r2SCAN+rVV10 predicts that NH3 adsorbed on AlN(0001), with NH2 on three in four of the top Al atoms and NH3 on the rest (coverage 1.00 per nm², intact) (remark: the slab has an unscreened polarization field) has a substrate deformation energy E_def,sub of 0.05 eV, a distortion energy of the adsorbate, E_dist,ads of 0.00 eV, an adsorbate-slab interaction energy, excluding deformation energies of -0.31 eV, a nonlocal dispersion component of E_ads of -0.09 eV, a change in zero-point energy upon adsorption of 0.04 eV and a harmonic wavenumber of the highest-frequency adsorbate mode of 3592 cm^-1.
r²SCAN gives Ge_i in amorphous Si₃N₄ (+1 charge state, Fermi level at the middle of the gap, averaged over supercells using the most stable site in each) (remark: not checked against measurements; a learned potential made the glass; the guest binds to a flaw of the glass in some cells; charge or spin leaves the guest in some cells) a dissolution energy relative to bulk Ge of 2.66 eV and a solution energy referenced to the isolated Ge atom of -1.22 eV.
r2SCAN + T-matrix and Boltzmann transport gives a titanium substitutional on aluminum in zincblende AlP (F4̄3m, #216) (q = +1, defect density 1×10²⁰ cm⁻³, without phonon-carrier scattering) (remark: this method missed its lab check on dopants that give free carriers; the defect's scattering is probably a little low) a lattice thermal conductivity κL at 300 K for a boundary mean free path of 20 nm of 11.3 W/mK, a lattice thermal conductivity κL at 300 K for a boundary mean free path of 100 nm of 23.3 W/mK and a lattice thermal conductivity κL at 300 K for a boundary mean free path of 1000 nm of 41.0 W/mK.
harmonic transition-state theory on r2SCAN+rVV10//rev-vdW-DF2 gives the fragmentation of surface-bound SiCl₃N(C(CH₃)(NCH₃))(CH₃) into SiCl₃ and N,N'-dimethylacetamidinate (Me-amd) adsorbates on MnP-type RhSi(011) with silicon termination (lattice constants b < a < c) (Me-amd: N,N'-dimethylacetamidinate) (remark: the same calculation in rev-vdW-DF2 missed its lab check on barriers; a lower path, on which other bonds change too, may exist; only an estimate, as no saddle converged) a base-10 logarithm of the per-site reverse rate constant in s⁻¹ at 300 °C and unit coverages of -10.0 and a log10 of the reactive sticking probability at 300 °C of -5.8.
r2SCAN + dilute-defect thermodynamics with r2SCAN vibrations gives tantalum antisite on the silicon site paired with silicon interstitial in Ta₂Si (I4/mcm, #140) (energetically most favorable configuration among those sampled) (remark: not checked against measurements) a log10 of the equilibrium defect concentration per lattice site at 400 °C in the stoichiometric crystal of -52.4, a log10 of the equilibrium defect site fraction (per lattice site) at 400 °C, 0.2 at.% Si excess of -57.8 and a log10 of the equilibrium defect site fraction (per lattice site) at 400 °C, 0.2 at.% Ta excess of -45.0.
r2SCAN ΔSCF on r2SCAN+rVV10 geometries gives a C atom (in C8H24N4Ta; bonded to 3 H and N; one of 8 alike) of the adsorbed product of the step Ta(NMe2)5 → Ta(NMe2)4* + NMe2* on adsorbate-free Mo(110) (at a coverage of 0.89/nm²) (remark: not checked against measurements; the product may have lower forms; the hole is probably overscreened in this small cell; a charge-transfer final state, so the main line may lie higher) a ΔBE(C 1s) vs. C bonded to 3 H and N in Ta(NMe2)5(g), after adding the work function Φ of the adsorbate-free surface of 0.59 eV and a final-state (screening) part of the C 1s shift (relative to C bonded to 3 H and N in gaseous Ta(NMe2)5, after adding the adsorbate-free surface's work function) of -1.62 eV.
LAK on r2SCAN geometries gives an O atom (bonded to 1 Ga and 3 Zn; 3.22 Å from the defect) at interstitial H (charge +1; as a hydroxyl; nearest metals Ga at 2.3 Å, Zn at 2.4 Å, Zn at 2.6 Å, In at 2.8 Å and In at 2.8 Å) in a-InGaZnO₄ (remark: such values missed their lab check; a learned potential made the glass; includes a lasting rearrangement of the glass) a nuclear quadrupole coupling constant C_Q of ¹⁷O of -3.68 MHz.
G₀W₀@r2SCAN + r2SCAN+rVV10 relaxation energies gives Y on B's site in h-BN (P63/mmc) (remark: may be too deep; less sure for a partly filled d or f shell; the host's gap may be too narrow; not converged with the cell's size; not checked against measurements) a (−1/0) CTL above the VBM of 5.60 eV.
ωB97M-V/C-PCM//B3LYP-D4 gives hydrolysis of Si(OSiH₃)₂(OH)–OSiH₃ (a cluster mimicking SiO₂) at the Si–O bond promoted by H₃PO₄(aq) (associative alternative to the lowest reaction path identified, at 1 M etchant with 3 more explicit waters) (remark: this method missed its lab check) a largest free energy barrier at 25 °C measured from the reactants or any preceding minimum of 100.7 kJ/mol.
optB88-vdW//rev-vdW-DF2 gives the reaction CoCl₂* + B* → CoCl* + BCl* on the Co(0001) surface (remark: the same calculation in rev-vdW-DF2 missed its lab check; the saddle is only one stage's, and another may be higher; a lower path, on which other bonds change too, may exist; DFT didn't follow the whole path) an E_act vs. separately adsorbed reactants of 0.42 eV.
PBEsol predicts that Al,W-codoped polar orthorhombic Hf₀.₅Zr₀.₅O₂ (Pca2₁) with 12.5% Al and 6.25% W on the cation sites (fully relaxed Hf₁₃Zr₁₃Al₄W₂O₆₄ supercell, one special quasi-random structure) (remark: not checked against measurements) has a tr(ε∞)/3 of 5.27.
LC-ωPBE-D3(BJ)/SMD//B3LYP-D4 predicts that the aqueous cleavage of the Nb-O bond of NbO(OH)2-ONbO(OH)2 (a cluster model of Nb2O5) by H3PO4 (3 further explicit waters, etchant at 1 mol/L, a path on which the metal first binds the new group) (remark: this method missed its lab check; includes the metal's uptake of water; the metal may hold too few waters; forms with a further bridge, which can be much lower, were left out) has a ΔGPC relative to isolated reactants (T = 25 °C) of -10.1 kJ/mol.